Q: What does transition-state theory on rev-vdW-DF2//r2SCAN+rVV10 give for the reaction C3H7Cl2Si* + H2O → C3H8Cl2OSi + H* at a full inhibitor layer of trichloro(propyl)silane (bound by Si(nPr)Cl3 + H* → SiC3H7Cl2* + HCl; 2.5 per nm²) on amorphous HfO2 with 6.7 OH per 100 Å² of surface (A = 1.19 nm², P = 10 Pa) (remark: r2SCAN+rVV10 missed its lab check on layers' densities and losses; a higher saddle may lie on the way; a lower path may exist; one patch of a glass that a learned potential made; other bonds change too; with estimated vibrations)?
A: The lg(k/s⁻¹) for the reaction starting from the adsorbed state, 250 °C is -2.2.

Task: estimate the transition-state theory on optB88-vdW//r2SCAN+rVV10 result for the reaction O-[C2H6ClSi]* + HfCl4 → O-HfCl3* + [C2H6ClSi]Cl at a full inhibitor layer of dichlorodimethylsilane (bound by SiMe2Cl2 + H* → SiC2H6Cl* + HCl; 2.8 per nm²), less one molecule per cell, on amorphous SiO2 with 4.1 OH per 100 Å² of surface (A = 1.45 nm², P = 10 Pa) (remark: not checked against measurements; one patch of a glass that a learned potential made; the slab has a lower form; with estimated vibrations).
Answer: lg(k/s⁻¹) for the reaction starting from the adsorbed state, 250 °C -7.5

Q: What does transition-state theory on HSE06-D3(BJ)//r2SCAN+rVV10 give for the reaction O-[C3H9Si]* + AlMe3 → O-AlMe2* + [C3H9Si]Me (AlMe3 = trimethylaluminium) at a full inhibitor layer of (dimethylamino)trimethylsilane (bound by SiMe3(NMe2) + H* → SiC3H9* + C2H7N; 2.7 per nm²), less one molecule per cell, on amorphous Al2O3 with 7.2 OH per nm² (1.11 nm² cell, gas at 10 Pa) (remark: not checked against measurements; from a constrained structure, not a true saddle; one patch of a glass that a learned potential made; the slab has a lower form; with estimated vibrations)?
A: The lg(k/s⁻¹) for the reaction starting from the adsorbed state, 250 °C is -7.1.

Task: estimate the transition-state theory on HSE06-D3(BJ)//r2SCAN+rVV10 result for the reaction Ru(chd)(CO)3 → RuC9H8O3(NH2)* (in which the surface's Si-N bond parts, with what it took from the surface in brackets; Ru(chd)(CO)3 = tricarbonyl(1,3-cyclohexadiene)ruthenium) on amorphous Si3N4 with 4.3×10¹⁴ cm⁻² NH2 and 4.3×10¹⁴ cm⁻² NH (A = 1.16 nm², P = 10 Pa) (remark: r2SCAN+rVV10 missed its lab check on sticking probabilities; its edge-sharing tetrahedra may be unusually reactive; one patch of a glass that a learned potential made; the slab has a lower form; with estimated vibrations).
Answer: lg(k/s⁻¹) for the reaction starting from the adsorbed state, 250 °C -5.4